Calculations on R-3c Ti2O3(01-12) on P-62m TaN(10-11) with r²SCAN+rVV10 yield a work of interfacial separation of 1.97 J m-2, a shortest distance across the interface of 2.05 angstrom and a ΔΦ (Ti2O3 relative to TaN) of -1.19 eV.
With r²SCAN+rVV10, we obtain for Pm-3m ScPt(110) on Ia-3 Dy2O3(110) (remark: this method failed a lab check: work of separation) a work of interfacial separation of 1.60 J m-2.
With r²SCAN+rVV10, we obtain for a film of orthorhombic AlTaO4(010) on cubic InSb(110) a work of interfacial separation of 0.372 J m-2, a shortest distance across the interface of 2.40 angstrom and a potential step due to the interface dipole of 0.435 eV.
Calculations on a film of cubic Pt(110) on orthorhombic Pd2B(110) with r²SCAN+rVV10 yield a work of interfacial separation of 3.47 J m-2, a shortest distance across the interface of 1.99 angstrom and a ΔΦ (Pt relative to Pd2B) of 1.06 eV.
Calculations on a film of cubic Au(111) on cubic TiRe(111) with r²SCAN+rVV10 yield a work of interfacial separation of 3.62 J m-2, a shortest distance across the interface of 2.69 angstrom and a ΔΦ (Au relative to TiRe) of 0.905 eV.
Calculations on a film of cubic BaNbO3(111) on monoclinic Ta2O5(100) with r²SCAN+rVV10 (remark: this method failed a lab check: work of separation) yield a work of interfacial separation of 3.33 J m-2.
With r²SCAN+rVV10, we obtain for a film of 6H SiC(0001)B on hexagonal MoS2(0001) a work of interfacial separation of 0.626 J m-2, a shortest distance across the interface of 2.27 angstrom and a potential step due to the interface dipole of 0.336 eV.
Calculations on Pnma ZrPtGe(001) on Pmn21 Ag3AsS4(010) with r²SCAN+rVV10 (remark: this method failed a lab check: work of separation) yield a work of interfacial separation of 1.95 J m-2.
With r²SCAN+rVV10, we obtain for a film of cubic VH2(111) on orthorhombic Ba3GeO(010) (remark: this method failed a lab check: work of separation) a work of interfacial separation of 0.881 J m-2.
Calculations on a film of cubic Ir(110) on orthorhombic LaRh(010) with r²SCAN+rVV10 yield a work of interfacial separation of 4.07 J m-2, a shortest distance across the interface of 2.76 angstrom and a ΔΦ (Ir relative to LaRh) of 2.13 eV.
With r²SCAN+rVV10, we obtain for a film of hexagonal Re(10-10) on trigonal Er2O2Se(01-11), lattice match 3 (remark: this method failed a lab check: work of separation) a work of interfacial separation of 1.51 J m-2.
Calculations on a film of orthorhombic BiTaO4(010) on cubic BN(110) with r²SCAN+rVV10 yield a work of interfacial separation of 0.328 J m-2, a shortest distance across the interface of 2.97 angstrom and a potential step due to the interface dipole of -0.379 eV.
With r²SCAN+rVV10, we obtain for P63/mmc WS2(0001) on P-3m1 Ge2Sb2Te5(0001) a work of interfacial separation of 0.275 J m-2, a shortest distance across the interface of 3.54 angstrom and a potential step due to the interface dipole of 0.0727 eV.
Calculations on a film of cubic Pt(100) on orthorhombic BiCuS2(001), lattice match 2 with r²SCAN+rVV10 (remark: this method failed a lab check: work of separation) yield a work of interfacial separation of 2.14 J m-2.
With r²SCAN+rVV10, we obtain for a film of orthorhombic BaTiO3(010) on cubic ZnS(100) a work of interfacial separation of 1.26 J m-2, a shortest distance across the interface of 1.91 angstrom and a potential step due to the interface dipole of -2.01 eV.
With r²SCAN+rVV10, we obtain for a film of orthorhombic AgCuS(110) on orthorhombic Bi2Al4O9(001), lattice match 2 a work of interfacial separation of 0.532 J m-2, a shortest distance across the interface of 1.86 angstrom and a potential step due to the interface dipole of 1.21 eV.
Calculations on a film of cubic Pt(100) on tetragonal YSi2(001), lattice match 2 with r²SCAN+rVV10 yield a work of interfacial separation of 5.23 J m-2, a shortest distance across the interface of 2.29 angstrom and a ΔΦ (Pt relative to YSi2) of 1.30 eV.
Calculations on R-3m SrSn2As2(0001) on Fm-3m Cu(111) with r²SCAN+rVV10 yield a work of interfacial separation of 1.37 J m-2, a shortest distance across the interface of 2.71 angstrom and a ΔΦ (SrSn2As2 relative to Cu) of -1.01 eV.
With r²SCAN+rVV10, we obtain for a film of tetragonal GeO2(100) on tetragonal ZrO2(100) a work of interfacial separation of 1.27 J m-2, a shortest distance across the interface of 1.78 angstrom and a potential step due to the interface dipole of 2.21 eV.
Calculations on a film of tetragonal Mo2B(001) on orthorhombic YScO3(100) with r²SCAN+rVV10 (remark: this method failed a lab check: work of separation) yield a work of interfacial separation of 2.03 J m-2.
With r²SCAN+rVV10, we obtain for F-43m CdSe(100) on Fm-3m HgF2(100) a work of interfacial separation of 1.76 J m-2, a shortest distance across the interface of 2.15 angstrom and a potential step due to the interface dipole of -0.420 eV.
With r²SCAN+rVV10, we obtain for a film of orthorhombic TiGe2(001) on rhombohedral Bi2Se3(0001) (remark: this method failed a lab check: work of separation) a work of interfacial separation of 0.646 J m-2.
With r²SCAN+rVV10, we obtain for a film of trigonal Mg3Sb2(0001) on cubic MnSe(100) a work of interfacial separation of 0.802 J m-2, a shortest distance across the interface of 2.62 angstrom and a potential step due to the interface dipole of -0.758 eV.
Calculations on a film of cubic InP(110) on rhombohedral NdAlO3(10-14), lattice match 2 with r²SCAN+rVV10 yield a work of interfacial separation of 0.946 J m-2, a shortest distance across the interface of 2.15 angstrom and a potential step due to the interface dipole of 0.499 eV.